First-principles data

r²SCAN+rVV10 run on hydroxylated α-cristobalite SiO2(101) (single silanols, 4.9 OH/nm²), reaction O-Ge(OMe)3* + H2O → O-Ge(OH)(OMe)2* + MeOH (co-reactant's ligand exchange; following O-H* + Ge(OMe)4 → O-Ge(OMe)3* + MeOH; the grafted Ge is bonded to one O of the surface), computational cell spanning 1.63 nm^2 (remark: not checked against measurements) finished: adsorption energy before reaction (negative if bound) = -0.78 eV, reaction energy (from the separated reactants to the separated products) = 0.13 eV, reaction energy (from the separated reactants to the separated products, at the best site found) = 0.04 eV, reaction energy (from the separated reactants to the adsorbed products, before desorption) = -0.67 eV, desorption energy of the gaseous product = 0.80 eV
r²SCAN+rVV10 run on germanium (100)-(2×1) surface whose dimers each carry one SH and one H, with SH always on the same side of the row, etch step (*Ge)2(*GeH)Ge(SH) + HCl(g) → (*Ge)2(*GeH)GeCl + H2S(g) (HCl replacing SH), Ge centre, initial d(Ge–S) = 2.27 Å, d(Ge–Ge) = 2.45, 2.46, 2.51 Å, breaking the bond initially 2.27 Å long, 1.28 nm² cell (remark: not checked against measurements) finished: adsorption energy before reaction (negative if bound) = -0.39 eV, reaction energy (from the separated reactants to the separated products) = -0.19 eV, reaction energy (from the separated reactants to the adsorbed products, before desorption) = -0.39 eV, desorption energy of the gaseous product = 0.20 eV
RPBE//r²SCAN+rVV10 run on Si(111) covered by 1 ML Cl (one per top Si atom), etch step (*Si)2SiCl2 + Cl2(g) → (*Si)SiCl3 + *SiCl (Cl2 breaking the Si-Si back bond; once the site has reacted with 1 Cl2), in-plane supercell area: 1.15 nm2 (remark: not checked against measurements; an adsorbed atom starts beneath the surface; includes the strain of a crowded layer) finished: adsorption energy before reaction (negative if bound) = 0.09 eV